compound & theory & ΔH$_r$(T = 298 K) [kJ/mol] \\
\hline
gas-phase reaction AlCl₃ + PH₃ → Al(PH₂)Cl₂ + HCl & CCSD(T)//ωB97X-D3(BJ) & 100.5 \\